DFT results

Compound, Case, Method, Minimum Mg-Si distance [Å], Minimum Mg-Ti distance [Å], Bader charge of the Mg solute [e], "Δδ_n (normal expansion, relative to clean GB) [Å]"
C54 TiSi2 (113) twin boundary with Mg substituting for Si, "2.79 at./nm² of solute, a < b < c", r2SCAN, 2.75, 2.84, 1.55, 0.11